DFT results

According to rev-vdW-DF2, BH2OC(CH3)(CHC(CH3)(O)) adsorbed on the Ni(111) surface has a shortest bond from adsorbate B to surface Ni of 1.99 Å, a shortest bond from adsorbate H to surface Ni of 1.60 Å, a shortest bond from adsorbate C to surface Ni of 1.99 Å, a shortest bond from adsorbate O to surface Ni of 1.99 Å, a longest B-H bond length within the adsorbate of 1.34 Å and a B-O bond length within the adsorbate of 1.43 Å.

According to r2SCAN+rVV10, BH3 on the bare (010) surface of orthorhombic NiSi (Pnma, b the shortest lattice parameter) (adsorbed without dissociation, 0.89/nm²) (remark: the thin slab distorts; the surface is metastable, as it has a lower form) has a shortest bond from adsorbate B to surface Ni of 2.12 Å, a shortest bond from adsorbate B to surface Si of 2.05 Å, a shortest bond from adsorbate H to surface Ni of 1.75 Å and a largest change in B-H bond length on adsorption of 0.124 Å.